First-principles data

Experiment gives N4Si3 (phase not stated) a mean surface energy of 1.8 J/m² (powder, clean, not oxidised). a beta-N4Si3(0001) slab (7.3 Å thick film) was studied in DFT-LDA (remark: doubtful: it includes the strain energy of another functional's geometry), where its surface energy equals 3.1 J/m2.
an orthorhombic AgAlO2(010) slab (10.3 Å thick film) was studied in GGA-PBE (remark: doubtful: it includes the strain energy of another functional's geometry), where its surface energy equals 1.3 J/m2.
The (100) surface of FeB-type TiSi in Pnma (6.5 Å film) was studied in optB86b-vdW (remark: doubtful: it includes the strain energy of another functional's geometry), where its surface energy equals 2.6 J/m2.
As measured, Fe (γ, Fm-3m) has a mean surface energy of 2.15 J/m² (high temperature, printed temperature unit doubtful). Within PET-OMat-S (machine-learned potential), a fcc Fe(001) slab in Fm-3m, no. 225 (3.5 Å thick film) (remark: not the ground state) is found to have a surface energy of 2.4 J/m2.
a CoGe3Pd2Ti3(010) slab in Amm2, no. 38 (11.5 Å thick film) was studied in WC (remark: doubtful: it includes the strain energy of another functional's geometry), where its surface energy equals 2.2 J/m2.
Within PET-MAD-S 1.6 (machine-learned potential), an AlInS4Zn(11-20) slab in R3m, no. 160 (9.9 Å thick film) is found to have a surface energy of 0.5 J/m2.
Within GGA-PBEsol, an Al2CuNi(110) slab in P4/mmm, no. 123 (4.1 Å thick film) is found to have a surface energy of 1.5 J/m2.
The (010) surface of Zn3S2Se in Cc (17.2 Å film) was studied in DFT-LDA, where its surface energy equals 0.6 J/m2.
Within vdW-DF, a Ga3Pd7(010) slab in C2/m, no. 12 (8.2 Å thick film) (remark: doubtful: it includes the strain energy of another functional's geometry) is found to have a surface energy of 1.2 J/m2.
Within MACE-MPA-0 (machine-learned potential), the (010) surface of monoclinic NbTe2 in C2/m (5.4 Å film) is found to have a surface energy of 0.5 J/m2.
The (10-11) surface of PtCu4 in R-3m (4.5 Å film) was studied in GGA-PBEsol, where its surface energy equals 1.9 J/m2.
The (100) surface of Re3Ir in I4/mmm (7.7 Å film) was studied in GGA-PBEsol, where its surface energy equals 3.9 J/m2.
Within PET-OMAD-S (machine-learned potential), a B4Mo(110) slab in Immm, no. 71 (10.1 Å thick film) is found to have a surface energy of 2.3 J/m2.
Experimentally, Co (Fm-3m) has a mean surface energy of 1.95 J/m² (solid-vapour, near melting point). Within EAM (force field), the (111) surface of Co in Fm-3m (14.0 Å film) is found to have a surface energy of 2.3 J/m2.
The (11-20) surface of InGaNAs in P3m1 (3.8 Å film) was studied in GGA-PBE (remark: doubtful: it includes the strain energy of another functional's geometry), where its surface energy equals 0.4 J/m2.
The (100) surface of Al3PAs2 in I-4m2 (3.9 Å film) was studied in DFT-LDA, where its surface energy equals 0.8 J/m2.